{"compound": "La3Ir3O11", "space_group": "Pn-3, #201", "method": "DFT (r2SCAN)", "ratio of the second-largest to the largest principal plasma energy": 1, "solar absorptance α_s (flat surface) [%]": 78, "light transmittance τ_v of a layer of thickness 10 nm under daylight illumination [%]": 84, "Q_LSP (−ε′/ε″) at 633 nm": 0.00, "reflectance (633 nm) [%]": 12, "633 nm reflectivity contrast between light polarizations [points]": 0}
{"compound": "praseodymium orthoniobate", "space_group": "C2/c, #15", "method": "hybrid DFT (HSE06)", "remark": "4f moments left out", "magnetic moment per atom [μB/atom]": 0.00}
{"compound": "GaAl3N4", "space_group": "Pm, #6", "method": "Boltzmann equation in r²SCAN", "coherence fraction κ_C/(κ_P + κ_C) at 300 K from r2SCAN BTE calculations [%]": 0.00, "max/min LTC anisotropy at 300 K (DFT-r2SCAN + BTE)": 1.42, "minimum over directions of the lattice thermal conductivity κ_l at 300 K from r2SCAN Boltzmann transport [W/m-K]": 123.00, "r2SCAN BTE mode-averaged phonon linewidth normalized by frequency at 300 K [%]": 0.20, "isotropic average of the lattice thermal conductivity at 300 K at the r2SCAN level [W/m-K]": 142.87}
{"compound": "CaNbO3", "space_group": "Pnma", "system": "(100) surface", "method": "DFT (PBEsol)", "workfunction [eV]": 2.92}
{"compound": "MgCdSe2", "space_group": "Pna21", "system": "temperature: 300", "method": "DFT (r2SCAN)", "c-axis lattice thermal conductivity at 300 K from the Boltzmann transport equation with r2SCAN [W/m-K]": 5.23}
{"compound": "yttrium aluminium monoclinic", "space_group": "P2_1/c, #14", "system": "temperature: 300", "method": "Boltzmann equation in PET-MAD, on a structure that the potential relaxed and DFT didn't", "coherence fraction κ_C/κ_L at 300 K (MLIP, BTE) [%]": 20.08, "proportion of heat-carrying phonon scattering due to 4-phonon interactions at 300 K (Peierls-Boltzmann equation, machine-learning force field) [%]": 4.5, "mean free path above which phonons carry half of the heat at 300 K (Boltzmann transport, machine-learned potential) [nm]": 48.8, "κ_ph(300 K) along a from Boltzmann transport with a machine-learned force field [W/m-K]": 4.08, "lattice thermal conductivity κ_b at 300 K from BTE calculations with an ML potential [W/m-K]": 2.78, "c-axis phonon thermal conductivity κ_ph at T = 300 K (Boltzmann transport equation, MLFF) [W/m-K]": 3.29}
{"compound": "spinel manganous ferrite", "system": "temperature: 300", "method": "r²SCAN+U", "four-phonon contribution to the total scattering rate of heat-carrying phonons at 300 K (BTE, r2SCAN+U) [%]": 4.6, "phonon mean free path at 50% cumulative lattice thermal conductivity at 300 K (BTE, r2SCAN+U) [nm]": 118.5}
{"compound": "zinc carbazate", "space_group": "Pc, #7", "method": "an optimally tuned hybrid (PBE-based)", "optimally tuned α_SR [%]": 35.8, "spread of the WF selected for tuning [Å²]": 2.30}
{"compound": "CaMgPd", "space_group": "Pnma, #62", "method": "DFT (r2SCAN)", "ρ_calc [g cm⁻³]": 4.23, "energy relative to the most stable decomposition products [meV per atom]": -22, "cohesive energy of the solid [eV atom⁻¹]": 3.23, "electronic DOS g(E_F) [per eV per atom]": 0.40}
{"compound": "ZrAl4C4", "space_group": "P-3m1, #164", "method": "r²SCAN, Reuss's bound at 300 K", "bulk modulus (Reuss bound) at 300 K calculated with r²SCAN [GPa]": 178.4}
{"compound": "Li3Sc5O8", "space_group": "R-3m, #166", "method": "DFT (r2SCAN)", "enthalpy of formation [eV atom⁻¹]": -3.18}
{"compound": "Ag2HgSnTe3S", "space_group": "Cm", "system": "(11-1) surface", "method": "r²SCAN+rVV10", "surface energy [J m⁻²]": 0.40}
{"compound": "Ho3Cu3Sb4", "space_group": "I-43d, #220", "method": "DFT (r2SCAN)", "bulk elastic modulus [GPa]": 85}
{"compound": "beta-tantalum heminitride", "method": "Eliashberg theory (on r²SCAN's linear response, with PBEsol's spin-orbit correction)", "λ⟨ω²⟩ (r2SCAN, with any SOC correction) [meV²]": 273, "ω_log [meV]": 16.6}
{"compound": "LiGaSi", "space_group": "F-43m, #216", "method": "AMSET without the carriers' screening of phonons (r²SCAN's bands fitted to HSE06's, with spin-orbit coupling)", "POP share of the total electron scattering rate at 600 K (pure crystal) [%]": 67, "n-type power factor anisotropy at 600 K (AMSET, best-axis peak over worst-axis value at the same doping)": 1.0, "maximum n-type power factor along the best axis at 600 K (AMSET) [μW/(cm K²)]": 64.7, "electrical conductivity at an electron concentration of 10¹⁹ cm⁻³ and 600 K (AMSET) [S/cm]": 293, "AMSET carrier mobility at an n-type doping level of 10¹⁹ cm⁻³ and T = 600 K [cm²/(V s)]": 183}
{"compound": "Mn5O8", "space_group": "C2/m, #12", "system": "temperature: 780", "method": "Boltzmann equation in the hybrid HSE06", "remark": "without scattering by spins", "direction-averaged lattice thermal conductivity κ_lat at 780 K from the HSE06 phonon BTE [W/m-K]": 5.02, "κ_L along the lowest-κ direction at 780 K (HSE06, BTE) [W/m-K]": 3.46, "κ_L,max/κ_L,min at 780 K (HSE06, BTE)": 1.72}
{"compound": "MgSiAsP", "space_group": "I2_12_12_1, #24", "method": "r²SCANh", "calculated E_g (direct) [eV]": 2.01, "calculated SOC-corrected band gap [eV]": 1.99, "ρ_calc [g cm⁻³]": 2.99, "energy relative to the most stable decomposition products [meV per atom]": 5}
{"compound": "ZnBeO2", "space_group": "I-42d, #122", "method": "DD-r²SCANH with spin-orbit coupling", "calculated band gap [eV]": 6.01}
{"compound": "(112) Ce2Ni3ZnSi4 surface", "space_group": "P-4m2, #115", "method": "DFT (r2SCAN)", "workfunction [eV]": 4.03}
{"compound": "AgGa3As2Se2", "space_group": "P-4m2, #115", "system": "temperature: 300, grain: 20", "method": "Boltzmann equation in PET-MAD, on a structure that the potential relaxed and DFT didn't", "mean phonon thermal conductivity κ_ph at 300 K and 20 nm grain size from the Boltzmann transport equation with a machine-learned interatomic potential [W/m-K]": 1.439}
{"compound": "(001) BiZr4Te3 surface", "space_group": "Pmmn, #59", "method": "DFT (r2SCAN)", "surface energy [J m⁻²]": 0.09}
{"compound": "Li4CrCl6F", "space_group": "R3m", "system": "temperature: 300", "method": "r²SCAN+U", "remark": "without scattering by spins", "largest eigenvalue of κ_lat (r2SCAN+U, phonon BTE, T = 300 K) [W/m-K]": 2.84, "κ_l,avg (300 K, isotopically pure, BTE, r²SCAN+U) [W/m-K]": 2.09, "a-axis lattice thermal conductivity κ_lat at 300 K (r2SCAN+U, phonon BTE) [W/m-K]": 1.70, "b-axis lattice thermal conductivity κ_l at T = 300 K from Boltzmann transport theory at the r²SCAN+U level [W/m-K]": 1.70, "r²SCAN+U Boltzmann transport lattice thermal conductivity κ_lat along [001] at 300 K [W/m-K]": 2.84}
{"compound": "Sc3ReB7", "space_group": "Cmcm, #63", "method": "DFT (r2SCAN)", "shear modulus G [GPa]": 188, "modulus of elasticity [GPa]": 432}
{"compound": "Ni3Bi2Se2", "space_group": "C2/m", "method": "r²SCAN+rVV10, from the optical spectrum", "free-carrier plasma frequency ω_p [eV]": 3.66}